DFT results

1. SnHfZr2Pb4O12 (space group I4mm): HSE06 (remark: doubtful: it includes the strain energy of another functional's geometry) alloy formation enthalpy from the P4mm parent compounds Pb2ZrSnO6 and Pb2ZrHfO6 -3.671 meV per atom